Within DFT-HSE06, orthorhombic LuO(NO3) (space group Aem2, No. 39) is found to have a calculated minimum direct band gap of 4.62 eV and a calculated band gap in the presence of spin-orbit coupling of 4.42 eV.
Within DFT-r2SCAN, Rh3ZnAl2 (space group P4/mmm) is found to have an avg. Im ε_inter for λ from 800 to 2500 nm of 20.
YZn2Ge (space group P4/mmm) was studied in DFT-r2SCAN, where its electronic DOS at the Fermi energy equals 0.26 per eV per atom.
Within DFT-r2SCAN, triclinic C22H30MgN4O12 (space group P-1, No. 2) is found to have a r2SCAN band gap without spin-orbit coupling of 3.77 eV.
Within DFT-r2SCAN, La2BiCuS5 (space group Pnma) is found to have a bulk elastic modulus of 74 GPa.
Within r2SCAN+rVV10, rhombohedral Tl4MgU3Te8 (space group R-3m, No. 166) is found to have a transport spin polarization of 100 %.
Within DFT-r2SCAN, tetragonal DyCu2Ge2 (space group I4/mmm, No. 139) is found to have a shear modulus G of 61.9 GPa, a tensile modulus of 157 GPa, a transverse contraction ratio of 0.27, a density of 8.72 g/cm3, a bulk modulus under hydrostatic loading of 113 GPa and a universal elastic anisotropy index of 0.09.
triclinic Y4MgMn3O12 (space group P-1, No. 2) was studied in r2SCAN+U, where its average atomic basin volume of yttrium from Bader analysis equals 12.0 Å3, its average atomic basin volume of magnesium from Bader analysis equals 4.4 Å3, its average atomic basin volume of manganese from Bader analysis equals 7.2 Å3 and its average atomic basin volume of oxygen from Bader analysis equals 12.3 Å3.
triclinic Cu4O(AsO4)2 was studied in DFT-r2SCAN, where its electron effective mass equals 6.10 mₑ.
monoclinic CsHS2O6F2 (space group C2/c, No. 15) was studied in DFT-r2SCAN, where its electron effective mass equals 0.58 mₑ.
orthorhombic Mg6Ga5Ge (space group Cmmm, No. 65) was studied in DFT-r2SCAN, where its imaginary part of the interband dielectric function at 0.5 eV equals 65, its imaginary part of the interband dielectric function at 0.75 eV equals 24, its imaginary part of the interband dielectric function at 1 eV equals 50, its imaginary part of the interband dielectric function at 1.25 eV equals 20, its imaginary part of the interband dielectric function at 1.5 eV equals 10 and its imaginary part of the interband dielectric function at 2 eV equals 8.6.
V4WMo5 (space group P4/mmm) was studied in DFT-r2SCAN, where its imaginary part of the interband dielectric function at 3 eV equals 22 and its imaginary part of the interband dielectric function at 5 eV equals 16.
triclinic BaFe2Nb4O14 (space group P-1, No. 2) was studied in r2SCAN+U, where its E(VB) − E(VB−1) in the spin channel of the valence-band maximum equals 0.01 eV.
Within r2SCAN+U shifted to the HSE06 gap, KVO2Cl (space group P21/m) is found to have a n∞ of 1.71, an electronic part of the relative permittivity (εel) of 2.91, a n(589 nm) of 1.74, a birefringence Δn at long wavelengths of 0.115, a 589 nm birefringence of 0.123 and a constringence of 28.
Within r2SCAN+rVV10, triclinic PdSe2I6 (space group P-1, No. 2) is found to have an enthalpy of formation of -0.08 eV atom⁻¹.
Within DFT-r2SCAN, Y2Mo3Si4 (space group P21/c) is found to have a mean Bader effective charge QB of Y of 1.56 e, a mean Bader effective charge QB of Mo of 0.18 e and a mean Bader effective charge QB of Si of -0.92 e.
Within DFT-r2SCAN, orthorhombic TiPd6Au2 (space group Fmmm, No. 69) is found to have a mean Bader effective charge QB of Ti of 1.65 e, a mean Bader effective charge QB of Pd of -0.16 e and a mean Bader effective charge QB of Au of -0.35 e.
rhombohedral NaAlTa(PO4)3 (space group R3c, No. 161) was studied in DFT-r2SCAN, where its average atomic basin volume of sodium from Bader analysis equals 9.5 Å3, its average atomic basin volume of aluminum from Bader analysis equals 3.2 Å3, its average atomic basin volume of tantalum from Bader analysis equals 8.8 Å3, its average atomic basin volume of phosphorus from Bader analysis equals 2.8 Å3 and its average atomic basin volume of oxygen from Bader analysis equals 16.2 Å3.
monoclinic Ni7Pt5 (space group P2, No. 3) was studied in DFT-r2SCAN, where its elastic stiffness C44 equals 62.1 GPa, its elastic stiffness C55 equals 87.3 GPa, its elastic stiffness C66 equals 89.6 GPa, its elastic stiffness C15 equals 16.8 GPa, its elastic stiffness C25 equals -33.3 GPa and its elastic stiffness C35 equals -0.6 GPa.
orthorhombic Ca2LaPd (space group Pnma, No. 62) was studied in DFT-r2SCAN, where its mean La spin magnetic moment including the spin polarization it induces equals 0.62 μ_B.
Within DFT-r2SCAN, YbCuBi (space group P63/mmc) is found to have an unscreened Drude plasma frequency ħω_p of 2.09 eV, a lowest unscreened intraband plasma energy over electric-field directions of 1.19 eV, a lowest plasmon energy of 12.73 eV, a solar absorptance at zero transmittance of 52 %, a visible transmittance T_vis at a film thickness of 10 nm of 16 % and a hyperbolic window width of 0.00 eV.
monoclinic LiAcUO5 (space group C2/c, No. 15) was studied in DFT-HSE06, where its calculated energy gap equals 3.77 eV.
tetragonal Mo9NiSi6 (space group I-42m, No. 121) was studied in DFT-r2SCAN, where its enthalpy of formation equals -0.38 eV atom⁻¹.
Within r2SCAN+U, MgV3O8 (space group P21/c) is found to have an elastic stiffness C11 of 144 GPa, an elastic stiffness C12 of 71.9 GPa, an elastic stiffness C13 of 72.5 GPa, an elastic stiffness C22 of 185 GPa, an elastic stiffness C23 of 93.3 GPa and an elastic stiffness C33 of 169 GPa.
Within DFT-r2SCAN, orthorhombic Mg5Au2 (space group Ibam, No. 72) is found to have a number of 5d electrons per gold atom in filled states of 9.8 and an occupied Au 5d band center relative to the Fermi level of -5.20 eV.
Within DFT-r2SCAN, monoclinic Zr2NiAl (space group P21/m, No. 11) is found to have an ε1 at 633 nm of 3.5 and an imaginary part of the dielectric constant at a wavelength of 633 nm of 21.
monoclinic Ag5Au6Zn (space group C2/m, No. 12) was studied in DFT-r2SCAN, where its (ρλ)_max (worst transport axis) equals 11.4 ×10⁻¹⁶ Ω m².
triclinic NiPt (space group P-1, No. 2) was studied in DFT-r2SCAN, where its density of states at the Fermi level with spin-orbit coupling equals 0.95 per eV per atom and its cohesive energy Ec including the spin-orbit interaction equals 4.94 eV atom⁻¹.
monoclinic Y2RuGe (space group P21/m, No. 11) was studied in DFT-r2SCAN, where its enthalpy of formation equals -0.65 eV atom⁻¹.
cubic Y6MgS8 (space group Fm-3m, No. 225) was studied in DFT-r2SCAN, where its elastic stiffness C11 equals 207 GPa, its elastic stiffness C12 equals 27.0 GPa and its elastic stiffness C44 equals 36.7 GPa.
Within DFT-r2SCAN, monoclinic Ca2SnIrO6 (space group P21/c, No. 14) is found to have a hole effective mass along the b axis of 3.4 mₑ, a hole effective mass at 14° from the normal to the ab plane of 5.4 mₑ and a hole effective mass at 14° from the a axis of 11 mₑ.
FeRh5Zn4 (space group P4/mmm) was studied in DFT-r2SCAN, where its atomic volume equals 13.3 Å³/atom.